Calculated properties

Calculations on Mg on C's site in C (Fd-3m) (charge +1, spin 3/2, about Td symmetry, nucleus: Mg with 12 C at 1.87 to 2.56 Å, part of the defect, 1.87 Å from the atom with the most spin) with HSE06 (remark: the isotropic part lacks core polarization) yield an isotropic hyperfine constant a(²⁵Mg) of 14.2 MHz and an anisotropic ²⁵Mg hyperfine coupling constant b (A∥ = a + 2b) of 0.00 MHz. Calculations on the removal of one surface atom as WCl4(g) on initially bare W(110), after adsorbing 14.2 Cl per nm² (0.85 nm² cell) with r2SCAN+rVV10 (remark: not checked against measurements; a rebuilt layer, which a real surface needn't reach; an upper bound) yield a removal energy of the most easily removed site found, with surface species providing any ligands of 0.89 eV. Calculations on B2 OsTi (Pm-3m) (r2SCAN structure) with PBEsol + Boltzmann transport with a constant mean free path (remark: the same calculation in r2SCAN missed its lab check) yield a low-field Hall coefficient R0 at T = 295 K of 2.87 ×10⁻¹⁰ m³/C. With scalar-relativistic PBE0, we obtain for the xenon–osmium neutral-atom pair in isolation (lowest electronic state found, head-on collision, by centre-of-mass energy) (remark: not checked against measurements; lacks spin-orbit coupling, which matters here) a turning-point distance for a collision energy of 1 eV of 2.434 Å, a turning-point distance for a collision energy of 3 eV of 2.107 Å, a turning-point distance for a collision energy of 10 eV of 1.831 Å, a turning-point distance for a collision energy of 30 eV of 1.569 Å and a turning-point distance for a collision energy of 100 eV of 1.280 Å.